[ωB97X-D3(BJ)] gaseous SiF2I2⁺, doublet, cation of: difluorodiiodosilane: Si-F distance (center to ligand) = 1.555 Å, Si-I distance (center to ligand) = 2.405 Å, F-Si-F angle = 112 degrees, F-Si-I angle = 114 degrees, I-Si-I angle = 85 degrees
[ωB97X-D3(BJ)] vapor-phase conversion of IrF6 to Ir(N(CH3)2)F5 by ligand exchange with SiH3N(CH3)2 (byproduct SiH3F): Si-F distance (new bond in the second product) = 1.61 Å, Si-F Mayer bond order (new bond in the second product) = 1.06, Hirshfeld charge on the Si in the second product = 0.43 e
[ωB97X-D3(BJ)] gas-phase ligand-exchange TS for MoF6 + SiH(CH3)3 → MoHF5 + SiF(CH3)3, singlet pathway: Si-F distance (forming bond) = 2.10 Å, Si-F Mayer bond order (forming bond) = 0.31
[ωB97X-D3(BJ)] reactant complex of the gas-phase ligand exchange MoO2F2 + SiH3N(CH3)2 → MoO2(N(CH3)2)F + SiH3F, singlet state: Si-F distance (bond that the reaction forms) = 2.73 Å, Si-F Mayer bond order (bond that the reaction forms) = 0.04
[ωB97X-D3(BJ)] gaseous SiF3(NEtMe)⁺, doublet, cation of: (ethylmethylamino)trifluorosilane: Si-F distance (center to ligand) = 1.556 Å, Si-N distance = 1.802 Å, smallest F-Si-F angle = 112 degrees, largest F-Si-F angle = 113 degrees, smallest F-Si-N angle = 105 degrees, largest F-Si-N angle = 106 degrees
[ωB97X-D3(BJ)] gaseous SiFI3, name: fluorotriiodosilane: Si-F distance = 1.590 Å, Si-I distance (center to ligand) = 2.391 Å, F-Si-I angle = 108 degrees, I-Si-I angle = 111 degrees
[B3LYP-D4/C-PCM] second transition state in the aqueous cleavage of the Si-F bond of Si(OH)2F-F by water (helped by HF), 3 further explicit waters, etchant at 1 mol/L, associative path; at this point: Si-F breaks and 4 H transfers: Si-F distance (bond to the leaving group) = 2.173 Å, magnitude of the imaginary frequency = 209 cm-1
[ωB97X-D3(BJ)] gas-phase ligand-exchange TS for WF6 + Si2H6 → WHF5 + SiH3SiH2F, singlet pathway: Si-F distance (forming bond) = 1.93 Å, Si-F Mayer bond order (forming bond) = 0.46
[ωB97X-D3(BJ)] gaseous SiF2(NMe2)⁻, singlet, anion of: (dimethylamido)difluorosilicon: Si-F distance (center to ligand) = 1.695 Å, Si-N distance = 1.794 Å, F-Si-F angle = 94 degrees, smallest F-Si-N angle = 97 degrees, largest F-Si-N angle = 100 degrees
[B3LYP-D4/C-PCM] the second intermediate in the aqueous cleavage of the Si-F bond of Si(OSiH3)(OH)2-F (a cluster model of fluorinated SiO2) by acid hydrolysis with H3O⁺, 3 further explicit waters, etchant at 1 mol/L, associative path; at this point: adduct: Si-F distance (bond to the leaving group) = 1.731 Å
[ωB97X-D3(BJ)] product complex (PC) for the ligand exchange RuF5(g) + SiH2Cl2(g) → RuClF4(g) + SiH2ClF(g), quartet electronic state: Si-F distance (bond that the reaction forms) = 1.66 Å, Si-F Mayer bond order (bond that the reaction forms) = 0.82
[PBE0-D3(BJ)] gaseous SiF3(StBu): Si-F distance (centre to ligand) = 1.580 Å, Si-S distance (centre to ligand) = 2.079 Å, intrinsic atomic orbital charge on the central Si = 1.79 e, Bader charge on the central Si = 3.19 e